Simulation summary

Ba2InTe4 (space group #11), yttrium substituting for barium (11-fold site), 1 of 8 replaced by PET-OMat-S (machine-learned potential) -> substitution energy 0.68 eV
CCo3CuLa (space group #191), germanium substituting for carbon, 1 of 6 replaced by LDA (remark: doubtful: it includes the strain energy of another functional's geometry) -> substitution energy 1.72 eV
full-Heusler Ga2IrLi, silicon substituting for gallium, 1 of 16 replaced by LDA (remark: doubtful: it includes the strain energy of another functional's geometry) -> substitution energy -0.08 eV
Sn5BiSe6 (space group C2/m), In substituting for Sn (site 3 of 3), 1 in 20 by r2SCAN+rVV10 (remark: doubtful: it includes the strain energy of another functional's geometry) -> substitution energy -0.62 eV
1T-Te2Zr, tin substituting for zirconium, 1 of 9 replaced by r2SCAN (remark: doubtful: it includes the strain energy of another functional's geometry) -> substitution energy 3.19 eV
HfIr2Sc (space group #123), silver substituting for iridium, 1 of 16 replaced by PET-OMat-S (machine-learned potential) -> substitution energy 1.61 eV
AuBaScTe3 (space group #63), arsenic substituting for tellurium (3-fold site), 1 of 18 replaced by PBEsol (remark: doubtful) -> substitution energy 0.77 eV
CuPdScSn (space group #216), silicon substituting for tin, 1 of 8 replaced by MACE-MPA-0 (machine-learned potential) -> substitution energy 0.21 eV
Hf3S4Se4Ti (space group #164), nitrogen substituting for sulfur (site 2 of 2), 1 of 12 replaced by HSE06+D3(BJ) -> substitution energy 2.01 eV
full-Heusler AlCo2Fe, germanium substituting for aluminum, 1 of 8 replaced by HSE06 (remark: doubtful: it includes the strain energy of another functional's geometry) -> substitution energy 0.13 eV
IrSiSr (space group #198), arsenic substituting for silicon, 1 of 8 replaced by r2SCAN+D3(BJ)-ATM -> substitution energy -0.44 eV
Al3AsNP (space group #1), carbon substituting for phosphorus (site 2 of 2), 1 of 8 replaced by r2SCAN (remark: doubtful) -> substitution energy 1.35 eV
CoRh7 (space group #225), nickel substituting for cobalt, 1 of 4 replaced by PBEsol (remark: not the ground state) -> substitution energy -0.09 eV
AuIn8La2 (space group #123), platinum substituting for gold, 1 of 4 replaced by r2SCAN -> substitution energy -1.11 eV
Cl6In2NaSc (space group #146), bromine substituting for chlorine (next to 1 Na and 1 Sc), 1 of 18 replaced by PBEsol -> substitution energy 0.37 eV
In3S4 (space group #141), nickel substituting for indium (6-fold site), 1 of 12 replaced by PBEsol -> substitution energy -0.40 eV
Cd3Mg3Se4Te2 (space group #156), bismuth substituting for tellurium (next to 4 Cd), 1 of 8 replaced by PET-OMat-S (machine-learned potential) -> substitution energy 1.70 eV
Mo2S8TaZr (space group #187), arsenic substituting for sulfur (site 1 of 4), 1 of 32 replaced by HSE06+D3(BJ) (remark: doubtful: it includes the strain energy of another functional's geometry) -> substitution energy 2.74 eV
NiIn2GeO6 (space group R3), Fe substituting for Ge, 1 in 4 by r2SCAN -> substitution energy 1.54 eV
antiperovskite AlCTi3, zinc substituting for aluminum, 1 of 8 replaced by PET-OMAD-S (machine-learned potential) -> substitution energy 0.48 eV
cubic N2Zn3, indium substituting for zinc, 1 of 24 replaced by r2SCAN+D3(BJ) (remark: doubtful) -> substitution energy 1.36 eV
ilmenite NiTiO3 (space group R-3), Ga substituting for Ti, 1 in 8 by r2SCAN (remark: not the ground state) -> substitution energy 5.41 eV
NiGe (space group P4/nmm), Pt substituting for Ni, 1 in 16 by PBEsol -> substitution energy -0.10 eV
Al3Pt2 (space group #164), cobalt substituting for aluminum (6-fold site), 1 of 18 replaced by PBEsol -> substitution energy 2.40 eV
Ac2FeN3 (space group #71), phosphorus substituting for nitrogen (next to 2 Fe), 1 of 18 replaced by MACE-MPA-0 (machine-learned potential) -> substitution energy 0.99 eV
Cr2VW (space group #123), bismuth substituting for tungsten, 1 of 8 replaced by optB86b-vdW (remark: doubtful: it includes the strain energy of another functional's geometry) -> substitution energy 2.78 eV
CoFe7 (space group #139), platinum substituting for iron (site 1 of 3), 1 of 28 replaced by BEEF-vdW (remark: doubtful: it includes the strain energy of another functional's geometry) -> substitution energy -0.42 eV
CoGeTi (space group #62), silicon substituting for germanium, 1 of 8 replaced by LDA (remark: doubtful: it includes the strain energy of another functional's geometry) -> substitution energy -0.68 eV
zinc-blende InSb (space group #216), cobalt substituting for indium, 1 of 16 replaced by mBEEF (remark: doubtful: it includes the strain energy of another functional's geometry) -> substitution energy 1.39 eV
AlB2-type B2Y, oxygen substituting for boron, 1 of 16 replaced by HSE06 (remark: doubtful: it includes the strain energy of another functional's geometry) -> substitution energy -1.86 eV
Ag2CaGa2 (space group #139), cadmium substituting for gallium, 1 of 18 replaced by PET-OMat-S (machine-learned potential) -> substitution energy 0.42 eV
Ge2Pd4Si2Zr3 (space group #12), arsenic substituting for silicon, 1 of 6 replaced by PET-OMAD-S (machine-learned potential) -> substitution energy 0.72 eV